Calculated properties

Compound & Symmetry & Theory & Result \\
\hline
TaLaN$_3$ & No. 55 & HSE06 hybrid DFT & calculated direct band gap 0.81 eV \\
CsRbS$_2$C$_2$N$_2$ & No. 1 & r2SCAN meta-GGA & calculated direct band gap 4.51 eV \\
ReCl$_5$ & No. 15 & HSE06 hybrid DFT & calculated direct band gap 1.38 eV \\
V$_2$CsO$_5$ & No. 11 & r2SCAN meta-GGA & calculated direct band gap 0.68 eV \\
NbKSe$_3$ & No. 36 & HSE06 hybrid DFT & calculated direct band gap 0.19 eV \\
MgZnS2 & P63mc & HSE06 hybrid DFT & calculated direct band gap 3.30 eV \\
LuAgSe2 & P-421m & HSE06 hybrid DFT & calculated direct band gap 1.87 eV \\
MgCdSe2 & Pna21 & HSE06 hybrid DFT & calculated direct band gap 2.59 eV \\
FeLiF$_4$ & No. 113 & r²SCAN+U & calculated direct band gap 3.89 eV \\
LuLa$_2$Cl$_9$ & No. 173 & HSE06 hybrid DFT & calculated direct band gap 6.28 eV; volumetric mass density 3.34 g/cm³; decomposition energy (negative if stable) 67 meV per atom \\
Ba2ScPaO6 & Fm-3m & r2SCAN meta-GGA & calculated direct band gap 3.84 eV \\
AuLiCl$_2$ & No. 194 & HSE06 hybrid DFT & calculated direct band gap 4.34 eV \\
ScI$_3$ & No. 148 & r²SCAN+D4 & calculated direct band gap 2.59 eV \\
MgRb$_2$SiS$_4$ & No. 5 & HSE06 hybrid DFT & calculated direct band gap 4.34 eV \\
CuK$_2$SbSe$_4$ & No. 5 & HSE06 hybrid DFT & calculated direct band gap 1.85 eV \\
PbNa$_2$P$_4$O$_{12}$ & No. 67 & r2SCAN meta-GGA & calculated direct band gap 4.91 eV \\
PbCsCl$_3$ & No. 148 & HSE06 hybrid DFT & calculated direct band gap 4.94 eV \\
Mn$_5$Sr$_2$Sb$_4$F$_2$ & No. 115 & r2SCAN meta-GGA & calculated direct band gap 0.86 eV \\
CdC2O4 & P21/c & HSE06 hybrid DFT & calculated direct band gap 5.21 eV \\
Lu$_4$O$_5$Se & No. 164 & r²SCAN+rVV10 & calculated direct band gap 2.64 eV \\
zircon-type TiSiO$_4$ & - & r2SCAN meta-GGA & calculated direct band gap 3.18 eV \\
Tl$_3$SbTeSe$_2$ & No. 8 & HSE06 hybrid DFT & calculated direct band gap 1.37 eV; calculated E$_{gap}$ with SO coupling 0.99 eV \\
Pb$_2$Tl$_2$Te$_3$ & No. 43 & HSE06 hybrid DFT & calculated direct band gap 1.35 eV \\
ThLiNF$_2$ & No. 141 & HSE06 hybrid DFT & calculated direct band gap 3.91 eV \\